Simulation summary

1. Mg6W3O14N in Cm, close pair: r²SCAN (remark: doubtful: two programs disagree under PBEsol) defect–defect interaction energy (negative if attractive) -2.309 eV